Compound & Space group & Theory & E_form [eV atom⁻¹] \\
\hline
PtBe & P4/mmm & r²SCAN & -0.77 \\
Co3Si5 & C2/m & r²SCAN & -0.28 \\